Computed values

the gas-phase ligand exchange Rh(CH2CHCH2)(CO)2 + Zn(C2H5)2 → Rh(C2H5)(CO)2 + Zn(CH2CHCH2)(C2H5)
functional: ωB97X-D3(BJ)
length of the newly formed Rh–C bond in the first product: 2.05 Å
Mayer bond index for the Rh-C bond formed in the first product: 0.75
first product's Hirshfeld charge on rhodium: 0.14 e
length of the newly formed Zn–C bond in the second product: 1.96 Å
Mayer bond order of the second product's new zinc–carbon bond: 1.02
charge on the zinc centre in the second product by Hirshfeld partitioning: 0.49 e

step MoOCl4* + H* → MoOCl3* + HCl* on Mo3Si(110) with Si termination
functional: optB88-vdW//rev-vdW-DF2
remark: this method puts whole depositions too far uphill
reaction energy for separately adsorbed reactants and products: 0.44 eV

elementary step MoOCl4* → MoOCl3* + Cl* on C2H5-covered Mo(110) with 3.6 preadsorbed C2H5 per nm², lateral cell area: 1.12 nm²
functional: rev-vdW-DF2
remark: this method missed its lab check on clean surfaces' barriers; the layer rearranges into a higher form than its reference, and a lower one may exist; an adsorbed state may be short-lived; it may split as it lands
activation barrier relative to the adsorbed reactant: 0.13 eV

amorphous In-Ga-Zn oxide (In:Ga:Zn = 5:1:6), Ga atom (with a share of the trapped electrons; neighbours O at 1.86, 1.89 and 1.90 Å; nearest metal In at 2.59 Å; 1.49 Å from the defect) at an O vacancy (charge 0; the missing O was bonded to 2 In and 1 Ga; nearest metals Ga at 1.5 Å, In at 1.8 Å, Zn at 3.2 Å, In at 3.3 Å and Zn at 3.4 Å)
functional: HSE06 on r2SCAN geometries
remark: such values missed their lab check; a learned potential made the glass; includes a lasting rearrangement of the glass; the sign means little, as η is near 1
nuclear quadrupole coupling constant C_Q of ⁷¹Ga: 12.2 MHz
quadrupolar asymmetry parameter η_Q: 0.86